Within r2SCAN+rVV10, the band of the torsion of OH bonded to Si (2 modes per cell) at the reacting site before the step Hf-O-H* + ZrCl4 → Hf-O-ZrCl3* + HCl (earlier: HfCl4 binds at O-H and loses Cl as HCl, then H2O replaces the grafted group's Cl with OH, releasing HCl (three times)) on SiO2(101) (α-cristobalite, 4.9 single silanols/nm²) (computational cell 1.6 nm² in area) (remark: such values missed their lab check in r2SCAN+rVV10) is found to have a position of the band's lowest-lying mode in the harmonic approximation of 814 cm⁻¹, a maximum harmonic wavenumber among the band's modes of 839 cm⁻¹, a harmonic vibrational frequency for an electric field normal to the surface of 816 cm⁻¹ and a harmonic frequency for in-plane polarization of 829 cm⁻¹.

Within r2SCAN+rVV10, the band of the symmetric N-H stretch of weakly hydrogen-bonded NH2 bonded to Si (2 modes per cell) at the reacting site after the step N-H* + Hf(MeCp)2Me(OMe) → N-Hf(MeCp)2(OMe)* + CH4 on β-Si3N4(0001) with 6.0 NH2 and 6.0 NH per nm² (1.5 nm² cell) (remark: such values missed their lab check in r2SCAN+rVV10; the product may have lower forms) is found to have a position of the band's lowest-lying mode in the harmonic approximation of 3466 cm⁻¹, a maximum harmonic wavenumber among the band's modes of 3496 cm⁻¹, a harmonic vibrational frequency for an electric field normal to the surface of 3481 cm⁻¹ and a harmonic frequency for in-plane polarization of 3489 cm⁻¹.

The band of the Si-H stretch of SiH3 bonded to Si (2 modes per cell) at the reacting site after the step Si2H6(g) → Si2H5* + H* (at two bonded surface atoms (bare Ge and bare Ge)) on otherwise H-terminated Ge(110) (computational cell 1.4 nm² in area) was studied in r2SCAN+rVV10 (remark: the product may have lower forms), where its position of the band's lowest-lying mode in the harmonic approximation equals 2195 cm⁻¹ and its maximum harmonic wavenumber among the band's modes equals 2217 cm⁻¹.

The band of the twist of CH2 bonded to C and N (mixed with the wag of CH2 bonded to C and N; 4 modes per cell) at the reacting site after the step Hf(NEtMe)4 → Hf(NEtMe)3* + NEtMe* on bare p(2x2) Si(100) slab with buckled Si–Si dimers (computational cell 1.2 nm² in area) was studied in r2SCAN+rVV10 (remark: the product may have lower forms), where its position of the band's lowest-lying mode in the harmonic approximation equals 1323 cm⁻¹ and its maximum harmonic wavenumber among the band's modes equals 1334 cm⁻¹.

The band of the torsion of OH bonded to Hf (3 modes per cell) on hydroxylated monoclinic HfO2(-111) slab carrying 2.3 bridging and 2.3 terminal OH groups per square nanometer (computational cell 1.3 nm² in area) was studied in r2SCAN+rVV10 (remark: such values missed their lab check in r2SCAN+rVV10), where its position of the band's lowest-lying mode in the harmonic approximation equals 527 cm⁻¹ and its maximum harmonic wavenumber among the band's modes equals 533 cm⁻¹.

Within r2SCAN+rVV10, the band of the C-H stretch of CH bonded to two C (the lower in wavenumber of 2 such; 2 modes per cell) at the reacting site after the step O-H* + Hf(MeCp)2Me(OMe) → O-Hf(MeCp)2(OMe)* + CH4 on hydroxylated α-Al2O3(0001) surface with 15.3 bridging OH groups per nm² (computational cell 1.4 nm² in area) (remark: such values missed their lab check in r2SCAN+rVV10; the product may have lower forms) is found to have a position of the band's lowest-lying mode in the harmonic approximation of 3161 cm⁻¹, a maximum harmonic wavenumber among the band's modes of 3180 cm⁻¹, a harmonic vibrational frequency for an electric field normal to the surface of 3176 cm⁻¹ and a harmonic frequency for in-plane polarization of 3170 cm⁻¹.

Within r2SCAN+rVV10, the band of the bend of OH bonded to two Zr (the higher in wavenumber of 2 such; 6 modes per cell) on OH-terminated monoclinic ZrO2(-111) (4.5 bridging OH nm⁻²) (computational cell 1.3 nm² in area) (remark: such values missed their lab check in r2SCAN+rVV10) is found to have a position of the band's lowest-lying mode in the harmonic approximation of 764 cm⁻¹, a maximum harmonic wavenumber among the band's modes of 784 cm⁻¹, a harmonic vibrational frequency for an electric field normal to the surface of 771 cm⁻¹ and a harmonic frequency for in-plane polarization of 776 cm⁻¹.

Within r2SCAN+rVV10, the band of the antisymmetric deformation of GeH3 bonded to Si (4 modes per cell) at the reacting site after the step Ge2H6(g) → GeH3* + GeH3* (at the two atoms of one dimer (bare Si and bare Si)) on Si0.25Ge0.75(001) slab with 2×1 reconstruction and H passivation of the remaining surface sites (computational cell 2.5 nm² in area) (remark: the product may have lower forms) is found to have a position of the band's lowest-lying mode in the harmonic approximation of 875 cm⁻¹ and a maximum harmonic wavenumber among the band's modes of 881 cm⁻¹.

The band of the C-H stretch of CH bonded to three C (5 modes per cell) at the reacting site before the step C-H* + MoO2Cl2 → C-MoO2Cl* + HCl on H-terminated diamond(111) (one H per surface C atom) (computational cell 0.9 nm² in area) was studied in r2SCAN+rVV10, where its position of the band's lowest-lying mode in the harmonic approximation equals 2915 cm⁻¹ and its maximum harmonic wavenumber among the band's modes equals 2930 cm⁻¹.

Within r2SCAN+rVV10, the band of the wag of NH2 bonded to Ga (mixed with the rock of NH2 bonded to Ga; the highest in wavenumber of 3 such; 6 modes per cell) on GaN(0001), with NH2 on three in four of the top Ga atoms and NH3 on the rest (1.0 nm² cell) (remark: the slab has an unscreened polarization field) is found to have a position of the band's lowest-lying mode in the harmonic approximation of 759 cm⁻¹, a maximum harmonic wavenumber among the band's modes of 821 cm⁻¹, a harmonic vibrational frequency for an electric field normal to the surface of 817 cm⁻¹ and a harmonic frequency for in-plane polarization of 763 cm⁻¹.